DFT results

Compound  Space group  Case  Theory  Remark  Result
amorphous InGaZnO4 quenched at 3 K/ps  -  In atom (neighbours O at 2.08, 2.08, 2.18, 2.18 and 2.25 Å; nearest metal Zn at 2.96 Å; 3.48 Å from the defect) at an O vacancy (charge +2; the missing O was bonded to 2 In and 1 Ga; nearest metals In at 2.5 Å, In at 2.6 Å, Ga at 2.6 Å, Ga at 3.2 Å and Zn at 3.2 Å)  HSE06 ΔSCF on r²SCAN geometries  not checked against measurements; a learned potential made the glass; without the cell's charged background, about 0.2 eV higher per unit of positive charge  ΔBE(In 3d) relative to the In mean in the defect-free film 0.05 eV
zinc-blende AlP  F-43m  O on P's site, charge +1, O relaxed off the site, no free-carrier scattering, 1e20 defects/cm³, 300 K, relaxation-time approximation  PBEsol (partly with r²SCAN force constants) + T-matrix and Boltzmann transport  the same calculation in r2SCAN missed its lab check on dopants that give free carriers; the defect's scattering is probably a little low  frequency below which phonons contribute 50% of κ_L 2.0 THz; phonon mean free path (MFP) at which cumulative κ reaches 50% of the total 270 nm
monoclinic CuAl  C2/m  copper-on-aluminum antisite defect, the 4i Al site whose nearest neighbor is Cu at 2.50 Å, cell with β = 125°  PBEsol + defect scattering theory  not checked against measurements  orientationally averaged specific residual resistivity (dilute limit) 2.99 μΩ cm per at.%
amorphous GaZnO_x (Ga/Zn = 5/1)  -  Ga atom (bonded to 5 O; 3.93 Å from the defect) at an O vacancy holding two H (charge 0; as two H on metals; the missing O was bonded to 3 Ga; nearest metals Ga at 1.6 Å, Ga at 2.0 Å, Ga at 2.1 Å, Ga at 3.5 Å and Ga at 3.5 Å)  LAK on r²SCAN geometries  such values missed their lab check; a learned potential made the glass; the sign means little, as η is near 1  C_Q (e²qQ/h) of ⁷¹Ga -15.1 MHz
Mg in place of Ga at the 180° domain wall on (10-10) in wurtzite GaN  -  the zigzag inversion boundary IDB*, charge -1, one defect per 197 Å² of wall, wall moving held flat  r²SCAN+rVV10  not checked against measurements; uncorrected for its images' field, which can attract the wall  activation energy for the domain wall to step through the defect (easier direction) 6.460 eV; migration barrier for the domain-wall step through the defect, harder direction 6.653 eV; largest overall uphill energy for the domain wall to get past the defect, easier of the two directions 6.812 eV; maximum cumulative energy rise as the domain wall passes the defect, harder direction 6.812 eV
clean ruthenium (0001) surface  -  reaction CoCp(CO)2 → C7H4CoO2* + H* (by C-H scission; CoCp(CO)2 = dicarbonyl(cyclopentadienyl)cobalt) at a full inhibitor layer of butanethiol (bound by BuSH → C4H9S* + ½ H2; 5.7 per nm²), 1.57 nm² cell, gas at 10 Pa  transition-state theory on optB88-vdW//r²SCAN+rVV10  not checked against measurements; a higher saddle may lie on the way; an unconfirmed saddle; assumes that the H is carried off; the inhibitors move aside, over an unknown barrier; with estimated vibrations  log₁₀ of the net reaction rate per surface site (s⁻¹) at 150 °C, side reactions ignored -33.9; log₁₀ of the net reaction rate per surface site (s⁻¹) at 250 °C, side reactions ignored -27.8; log₁₀ of the net reaction rate per surface site (s⁻¹) at 350 °C, side reactions ignored -23.5
diamond cubic silicon  -  substitutional zinc atom adjacent to interstitial hydrogen, net spin 1 μB at charge 0 and 0 μB at charge -1  HSE06 hybrid DFT  such energies were too low in their lab check  vertical luminescence energy for conduction-band electron capture, initial defect charge 0 0.72 eV; vertical photoionization energy for hole emission from charge state 0 0.42 eV
one Fe atom on free-standing monolayer h-BN with a 21.8° tilt boundary of pentagons and heptagons, with N-N bonds  -  -  r²SCAN+rVV10  this method missed its lab check  E_sheet + E_free atom − E_sheet+atom at the most stable site 1.62 eV; transition-state energy relative to the isolated atom, for passage through the sheet 0.28 eV; energy at the most stable site relative to bulk Fe 3.26 eV; transition-state energy of through-layer migration, bulk iron as reference 5.17 eV; lowest-energy-site energy with respect to an adatom on the pristine monolayer -1.23 eV; energy at the through-sheet saddle point with respect to an adatom on the defect-free sheet 0.68 eV
the gas-phase dissociative ionization e⁻ + TiF(OH)3 → TiF(OH)2 + OH⁺ + 2 e⁻  -  -  r²SCAN-D4//ωB97X-D3(BJ)  not checked against measurements  reaction threshold energy from thermochemistry at 0 K 17.70 eV
amorphous SiO2 surface with an OH density of 4.1 nm⁻²  -  reaction [C6H14Si]H* + RuO4 → [C6H14Si]ORuO2(OH)* at a full inhibitor layer of butyl(dimethylamino)dimethylsilane (bound by SiMe2(nBu)(NMe2) + H* → SiC6H15* + C2H7N; 2.1 per nm²), 1.45 nm² cell, gas at 10 Pa  transition-state theory on HSE06-D3(BJ)//r²SCAN+rVV10  not checked against measurements; its electronic state is in doubt; one patch of a glass that a learned potential made; the slab has a lower form; with estimated vibrations  Arrhenius activation energy at 250 °C, relative to the adsorbed state 0.89 eV; log10 k_fwd (k_fwd in s⁻¹, adsorbed reactant) at 250 °C 4.1; log10 k_r (reverse reaction, k_r in s⁻¹) at 250 °C -7.9; log10 of the forward rate per site in s⁻¹ at 250 °C, ignoring the reverse reaction -2.0
adsorbate-free Cu(111)  -  surface Cu atom (bonded to 9 Cu, and to Ga of the adsorbate; level with the adsorbate-free surface's top heavy atom; one of 3 alike) beside reacted GaCl3 (split into ClGa (on Cu) and 2 × Cl (on Cu)), coverage 1.14 per nm²  PBEsol ΔSCF on r²SCAN+rVV10 geometries  its lab check passed, but had no case like this; other products may be lower  Cu 2p3/2 core-level binding energy relative to E_F (calibrated against one experimental peak) 932.96 eV; Cu 2p3/2 binding energy shift relative to the substrate peak 0.15 eV
wurtzite Al0.67Sc0.33N with Mg on 4.17% of the cation sites and O on 4.17% of the anion sites  -  stress-free, one quasi-random Al30Sc16Mg2N46O2 cell, single domain  HSE06 hybrid DFT  not checked against measurements  piezoelectric stress coefficient e33 2.87 C m⁻²; piezoelectric stress coefficient e31 -0.79 C m⁻²; piezoelectric stress coefficient e15 -0.22 C m⁻²; effective thin-film piezoelectric coefficient e31,f -2.87 C m⁻²